TiN(111) bearing a full monolayer of O on the next N sites, one third of them capped with H, vs. amorphous SiO2 at 4.1 OH/nm², initial uptake of (cyclopentadienyl)tris(dimethylamido)hafnium with no inhibitor, p_precursor = 10 Pa by transition-state theory on rev-vdW-DF2//r²SCAN+rVV10 (no better than guessing on published processes) (remark: this method missed its lab check on sticking probabilities; first steps on ideal surfaces, not a film's selectivity; one patch of a glass that a learned potential made; the slab has a lower form; this approach missed its lab check on selectivity; uptake on oxidised TiN may be too high) -> decades of uptake selectivity, oxidised TiN over SiO2, at 150 °C 0.0, decades of uptake selectivity, oxidised TiN over SiO2, at 250 °C 0.0, decades of uptake selectivity, oxidised TiN over SiO2, at 350 °C 0.0
amorphous In-Ga-Zn-O (In:Ga:Zn = 10:1:1), H atom (of a hydroxyl; nearest O at 0.992 and 1.85 Å; its O has Zn at 1.97 Å (which has 4 O), In at 2.28 Å (6 O), In at 2.45 Å (6 O)) at interstitial H (charge -1; as a hydroxyl; nearest metals In at 2.6 Å, Zn at 2.6 Å, In at 2.7 Å, In at 2.8 Å and Zn at 2.9 Å) by LAK on r²SCAN geometries (remark: such values missed their lab check, which had only other elements; a learned potential made the glass; it may ionize in a larger cell; metals trap two of the electrons, and in HSE06 such forms are almost never as stable as charge +1) -> electric quadrupole coupling constant C_Q of the ²H nucleus 0.214 MHz, quadrupole asymmetry parameter η 0.03
TiO2 (rutile), (111) epi film, biaxial strain +1%, SG C2/c, ideal rutile axes a ≤ b by LDA (remark: the same calculation in r2SCAN+rVV10 missed its lab check; its symmetry isn't settled; r2SCAN+rVV10 missed a lab check of how strain shifts anatase's soft mode; undoped rutile TiO2 comes out much too soft) -> wavenumber of the soft transverse optical phonon polarised along a 93 cm⁻¹, frequency of the b-polarised soft phonon 93 cm⁻¹, soft phonon frequency for polarization along c 80 cm⁻¹, fractional soft-mode contribution to ε_ion along a 0.12, ratio of the soft-mode dielectric strength to the ionic permittivity along b 0.12, fractional soft-mode contribution to ε_ion along c 0.40
the gas-phase dissociation GeF(dmamp) → Ge(dmamp) + F, dmamp: 1-dimethylamino-2-methyl-2-propoxo by B2GP-PLYP-D3(BJ)//ωB97X-D3(BJ) (remark: not checked against measurements) -> bond cleavage energy at 0 K 5.72 eV
O⁻ formation from gaseous SiH3O by electron-induced ion-pair dissociation, leaving SiH3⁺, parent molecule: siloxy radical by r²SCAN-D4//ωB97X-D3(BJ) (remark: not checked against measurements) -> 0 K thermochemical threshold energy 11.46 eV
amorphous indium-zinc oxide (1:2 In:Zn), O atom (neighbours Zn at 1.92 Å (which has 3 O), Zn at 2.00 Å (5 O), In at 2.08 Å (4 O); 3.13 Å from the defect) at interstitial H (charge -1; as H on metal; nearest metals Zn at 1.6 Å, In at 2.3 Å, In at 2.5 Å, Zn at 2.8 Å and In at 3.1 Å) by r²SCAN ΔSCF (remark: not checked against measurements; a learned potential made the glass; the structure isn't a minimum in HSE06; usually not the lowest form at this charge; includes a lasting rearrangement of the glass; without the cell's charged background, about 0.2 eV higher per unit of positive charge) -> O 1s binding energy relative to the average for oxygen in the defect-free film 0.33 eV
amorphous InGaZnO4 with 6.9 OH per nm², reaction [C4H9S]* + MoO2Cl2 → Cl* + [C4H9S]MoO2Cl at a full inhibitor layer of butanethiol (bound by BuSH + OH* → C4H9S* + H2O; 5.2 per nm²), less one molecule per cell,, 1.16 nm² cell by rev-vdW-DF2//r²SCAN+rVV10 (remark: not checked against measurements; an unconfirmed saddle; one patch of a glass that a learned potential made; the slab has a lower form) -> TS energy relative to separated reactants -0.31 eV, ΔE‡ (from the adsorbed state) 0.11 eV
fluorinated (0001)-oriented alpha-phase Al2O3, fluorine areal density 15.3×10¹⁴ cm⁻², ligand transfer F* + TiCl4 → Cl* + TiFCl3, which hands Cl to a top Al atom (originally bonded to 3 O and 3 F), lateral cell area of 1.37 nm² by r²SCAN+rVV10 (remark: not checked against measurements; a surface atom is also pulled from its site; the product has a lower form) -> overall reaction energy, separated reactants to separated products 2.93 eV, product desorption energy 1.50 eV
Si3Ge (P-4m2) with Ga on 2.08% of the Ge sites (2.5×10²⁰ cm⁻³), ordered alloy, periodic array of neutral dopants, at the undoped r2SCAN lattice, no spin-orbit coupling by TASK on r²SCAN geometries (remark: not checked against measurements) -> EV − EF (undoped host with the same number of holes in jellium) 0.164 eV
bare Co(0001), MoCl5 adsorbed on a full inhibitor layer of aniline (bound by aniline → C6H6N* + ½ H2; 2.0 per nm²), 1.47 nm² cell by rev-vdW-DF2//r²SCAN+rVV10 (remark: not checked against measurements; the inhibitors move aside, over an unknown barrier) -> molecular E_ads, negative for exothermic adsorption -2.99 eV
Si-I, silicon monovacancy (V_Si), defects of charge +2 at 1×10²⁰ cm⁻³, 300 K, single-mode relaxation time approximation, no scattering by free electrons or holes by HSE06 (partly with r²SCAN force constants) + T-matrix and Boltzmann transport (remark: the same calculation in r2SCAN missed its lab check on dopants that give free carriers; the change in the bonds probably reaches beyond the atoms calculated; from a small supercell, whose images affect the defect strongly; a lower structure may have been missed; this charge state may not be the stable one; rough, as an atom is too loosely held to be harmonic) -> frequency below which phonons carry 50% of the heat 2.4 THz, phonon mean free path at 50% cumulative thermal conductivity 61 nm
gas-phase reaction TaCl5 + H2O2 → Ta(OOH)Cl4 + HCl by ωB97M-V//ωB97X-D3(BJ) -> κ_Eckart (highest TS, 100 °C) 1.2, κ_Eckart (highest TS, 200 °C) 1.1, κ_Eckart (highest TS, 300 °C) 1.1, κ_Eckart (highest TS, 400 °C) 1.1
Heusler LiPd2Ge in Fm-3m, r2SCAN structure by LAK + Boltzmann transport with a constant relaxation time (remark: the same calculation in r2SCAN missed its lab check on Hall coefficients for a constant mean free path; the lattice has imaginary phonons at 295 K in one or more functionals) -> ordinary Hall effect (OHE) coefficient at 295 K (weak field, negative for electrons) 0.349 ×10⁻¹⁰ m³/C
transition state of the gas-phase reaction HfCp2Cl2 + Si(O)(OSiH3)2 → Hf(OSi(OSiH3)2(cyclo[CHCHCHCHCH]))CpCl2, singlet path; second reactant: a molecular model of a silanone, which is an Si=O; surface modeled: silica by ωB97X-D3(BJ) -> breaking Hf–C bond length 2.32 Å, Hf-C Mayer bond order (breaking bond) 0.74, incipient Hf–O bond distance 3.49 Å, MBO of the forming Hf–O bond 0.11, incipient Si–C bond distance 1.97 Å, MBO of the forming Si–C bond 0.67
B4 ZnO, oxygen divacancy, charge +1, spin 1/2, about C1 symmetry, nucleus: Zn with 3 O at 1.93 Å, 3.3 Å from the atom with the most spin by r²SCAN on HSE06 geometries (remark: this charge is never the stable one) -> eQV_zz/h (⁶⁷Zn) 44.5 MHz, site spin magnetisation (Voronoi-cell integration) 0.150 electrons
Ti in P6_3/mmc, Bi replacing Ti at the I2 fault, (0001) plane, by r2SCAN (remark: this method missed its lab check) -> change in fault energy per 1% of sites, estimated for a dilute random solid solution -41.8 mJ/m²
bare TiN(100) surface, ordered monolayer of the carboxylic acid C3H6O2 (R-COOH → RCOO* + ½ H2, R = ethyl) by r²SCAN+rVV10 on rev-vdW-DF2 geometries (remark: this kind of calculation missed its lab check) -> packing density with the lowest energy per molecule among 3.2, 3.74 and 4.48 4.48 molecules/nm²
bcc W, substitutional Mn by PBEsol (remark: a doubtful electronic state; this method missed its lab check) -> elastic dipole P, with Pij = P δij (positive for expansion of the host) -7.1 eV
amorphous indium-zinc oxide (2:1 In:Zn), O atom (bonded to 3 In and 1 Zn at 2.04 to 2.57 Å), quenched structure 2, no defects by HSE06 on r²SCAN geometries (remark: such values missed their lab check; a learned potential made the glass) -> ¹⁷O quadrupolar coupling constant C_Q 2.01 MHz
hydroxylated monoclinic HfO2(-111), with 2.3 terminal OH and 2.3 bridging OH per nm², reaction O-H* + AlMe3 → O-AlMe2* + CH4 (first ligand exchange), 1.31 nm² cell by transition-state theory on r²SCAN+rVV10 (remark: this method missed its lab check on barriers) -> log10 of the surface reaction rate constant in s⁻¹, starting from the adsorbed state, at 100 °C 6.9, log10 of the surface reaction rate constant in s⁻¹, starting from the adsorbed state, at 200 °C 8.3, log10 of the surface reaction rate constant in s⁻¹, starting from the adsorbed state, at 300 °C 9.2, log10 of the surface reaction rate constant in s⁻¹, starting from the adsorbed state, at 400 °C 9.8
α-cristobalite SiO2(101) surface with 4.9 single silanol groups per nm², band of the O-H stretch of weakly hydrogen-bonded OH bonded to Si (the lower in wavenumber of 2 such; one mode per cell) at the reacting site before the step Hf-O-H* + HfCl4 → Hf-O-HfCl3* + HCl (earlier: HfCl4 binds at O-H and loses Cl as HCl, then H2O replaces the grafted group's Cl with OH, releasing HCl (three times)), lateral cell size 1.6 nm² by r²SCAN+rVV10 (remark: such values missed their lab check in r2SCAN+rVV10; rough for a hydrogen-bonded group) -> anharmonic frequency (Morse estimate) 3484 cm⁻¹
reaction Ti(N(CH3)2)2(Cp)* → Ti(N(CH3)2)(Cp)* + N(CH3)2* on Si-terminated TiSi(210) (axes b < c < a) by r²SCAN+rVV10//rev-vdW-DF2 (remark: the same calculation in rev-vdW-DF2 missed its lab check) -> forward activation barrier from the adsorbed reactant 0.43 eV
Al4Ca in I4/mmm, randomly placed Al vacancies, 6.0 per 100 lattice sites, or 8% of the Al sites by LDA on PBEsol geometries (remark: the lattice partly rebuilt itself on relaxing; a cell changed shape, which a film might not allow) -> g(EF), electronic density of states per atom at the Fermi level 0.33 states/(eV atom)
β-Si3N4(0001) with NH2 and NH coverages of 6.0 and 6.0 nm⁻², etch step (*N)2(*NH)SiH + HF(g) → (*N)2(*NH)SiF + H2(g) (HF replacing H), periodic slab with a lateral area of 1.50 nm² by HSE06-D3(BJ)//r²SCAN+rVV10 with a CCSD(T) cluster correction (remark: r2SCAN+rVV10 missed its lab check on barriers) -> intrinsic activation barrier (referenced to the adsorbed reactants) 1.77 eV, barrier height relative to the separated reactants 1.33 eV, reverse activation barrier with respect to the adsorbed final state 2.93 eV